crystal & symmetry & system & method & result \\
\hline
Li2NbOsO6 & R3 & Pd substituting for Li (site 1 of 2), 1 in 8 & PET-OMAD-S (machine-learned potential) & substitution energy 4.60 eV \\
C15 Au2Bi & - & neutral gold-on-bismuth antisite defect, 24 atoms per supercell & PBE & average outward breathing displacement of the defect's nearest neighbours -0.053 Å; maximum change in position of a host atom 0.120 Å \\
Na3SbS4 & I-43m & (001) surface, 10.7 Å film & LDA & IP 6.23 eV \\
titanium orthosilicate (TiSiO4) & Cmmm & - & SCAN & mh* (harmonic average over directions) 1.808 m_e \\
nickel monosilicide (NiSi) & - & slab model of the (100) surface, ca. 8 Å thick, outermost silicon exchanged for aluminum & PBE & E_vac − EF 4.22 eV \\
CuCrS2 & R3m & Te substituting for S (4-fold site), 1 in 14 & AM05 & calculated energy gap between occupied and unoccupied states 0.040 eV \\
CoPdSi2 & P21 & - & r²SCAN & N(E) within ~0.2 eV of EF 0.415 states/eV per atom \\
CSi3 & P3m1 & - & LDA & N(E) within ~0.2 eV of EF 0.208 states/eV per atom; average electron speed at the Fermi level 4.838 10⁵ m/s \\
CGSe (CuGaSe2) & P3m1 & - & PW91 & N(E) within ~0.4 eV of EF 0.171 states/eV per atom \\
LaMn2Li3 & P6/mmm & lanthanum-site yttrium, 1/6 substitution & PBEsol & unit-cell parameter a 5.166 Å; c-axis length 4.843 Å; doped-site bond distance d_avg, averaged over the 6 nearest neighbours 2.966 Å; volume change per atom -1.006 % \\
L10 PdPt (101) surface & - & film 4.6 angstroms in thickness & PBEsol & calculated band gap Eg 0.00 eV \\
ZrSi2-type hafnium disilicide & - & neutral hafnium vacancy, 30 atoms per supercell & WC & N(E) within ~0.4 eV of EF 0.224 states/eV per atom \\
PtNiGe2 & Pmc21 & - & PBE & average volume per atom 15.3 Å³/atom \\
Li2SbNbO6 (11-20) surface & R-3 & film 10.3 angstroms in thickness & PBEsol & avg. NN distance rNN 1.924 Å; extent of the slab's atomic coordinates along the surface normal 9.863 Å; shortest interatomic distance 1.764 Å \\
ordered In0.5Ga0.25Al0.25N (11-20) surface & P3m1 & film 8.4 angstroms in thickness & PBE & calculated band gap Eg 0.78 eV \\
Os2P2NCl & Pc & (010) surface, 5.6 Å film & RPBE & CBM depth below vacuum 4.54 eV \\